With rev-vdW-DF2//r²SCAN+rVV10, we obtain for the reaction Hf(NMe2)4 → C8H23HfN4* + H* (by C-H scission; Hf(NMe2)4 = tetrakis(dimethylamido)hafnium) at a full inhibitor layer of CF3COOH (bound by CF3COOH → C2OF3* + O* + ½ H2; 3.4 per nm²) on W (110), bare (A = 1.48 nm² per cell) (remark: not checked against measurements; from a constrained structure, not a true saddle) a transition-state energy (relative to the separated reactants) of -1.33 eV and a shift of the transition-state energy by the inhibitor (inhibited less uninhibited surface, each at its best site) of 1.71 eV.
With hybrid DFT (HSE06), we obtain for the fluorine-on-oxygen substitutional defect in amorphous indium-gallium-zinc oxide (In:Ga:Zn molar ratio of 1:2:1) (mean over 3 sites with 1 In + 1 Ga + 1 Zn around the defect's anion, Fermi level at the conduction band minimum, against ½F2 and ½O2) (remark: a learned potential made the glass; not checked against measurements) a formation energy (charge +1) of -0.58 eV.
With one-shot HSE06 on r²SCAN+rVV10 orbitals and geometries, we obtain for an m-HfO2 (001) slab in vacuum (P21/c, 6 cation layers) (1 O replaced by 2 F apiece on each surface per 26 Å² cell) (remark: this method missed its lab check; the k-mesh can miss a band edge) an ionisation energy (from the bulk band edge, mean of both faces) of 8.42 eV.
Calculations on Cs2AgAuCl6 in Fm-3m (r2SCAN-optimized geometry) with PBEsol + Boltzmann transport with a constant mean free path (remark: not checked against measurements; without dispersion, so weakly bound layers or chains may lie too far apart) yield a transverse orbital magnetoresistance Δρ/ρ (averaged over three axes, with field times mean free path at 100 T nm) of 2.3 %, a transverse orbital magnetoresistance Δρ/ρ (averaged over three axes, with field times mean free path at 1000 T nm) of 45 %, a longitudinal orbital magnetoresistance Δρ/ρ (averaged over three axes, with field times mean free path at 100 T nm) of 0.48 % and a longitudinal orbital magnetoresistance Δρ/ρ (averaged over three axes, with field times mean free path at 1000 T nm) of 7.2 %.
With ωB97M-V//r²SCAN+rVV10, we obtain for H2 adsorbed on amorphous SiO2 with 4.1 OH per nm², carrying the product of O-H* + Ru(dmpd)2 → O-Ru(dmpd)* + Hdmpd (A = 1.45 nm² per cell) (remark: not checked against measurements; one patch of a glass that a learned potential made; the precursor's own reaction is doubtful; the slab has a lower form) a molecular adsorption energy (negative if bound) of -0.62 eV.
With ωB97M-V//ωB97X-D3(BJ), we obtain for the gas-phase dissociation PMe2(NCO)⁺ → PMe(NCO)⁺ + CH3 (remark: not checked against measurements) a dissociation energy at 0 K of 2.58 eV.
Calculations on the reaction Si-H + H2O → Si-OH + H2 of one molecule with one Si-H bond in hydrogenated amorphous silicon carbonitride (a-SiCN:H, 39 at.% H, Si36N22C28H54 cell) (at a 1.5 Å scissile bond chosen as representative, where the attacked silicon has 1 H, 1 N and 2 C ligands and the leaving hydrogen binds 1 Si) with rev-vdW-DF2 on r²SCAN+rVV10 geometries (remark: barely checked against measurements; the glass is a bond-switching model; probably about 0.2 eV too low, to judge by coupled cluster on molecules) yield a transition-state energy (relative to the free gas and the empty glass) of 1.49 eV and an activation barrier (from the molecule's lowest state beside the bond) of 1.92 eV.
With r²SCAN with semicore states, we obtain for an O atom (bonded to 1 Ga and 3 Zn at 1.97 to 2.03 Å) in a-InGaZnO4 model prepared by cooling at 270 K/ps (sample 4, generated by quenching, no defect introduced) (remark: such values missed their lab check; a learned potential made the glass) a quadrupole coupling C_Q of ¹⁷O of -2.06 MHz.